rhombohedral Cr2S3 (R-3) | r2SCAN meta-GGA | current spin polarization along the optimal direction: 0.00 % | maximum altermagnetic spin splitting: 0.00 eV | average AM spin splitting: 0.000 eV